B3LYP-D3(BJ) energies with OrbMol vibrations in transition-state theory predicts that SiEt3(SMe), 300 °C has a log10 of the selectivity toward oxide of -0.90.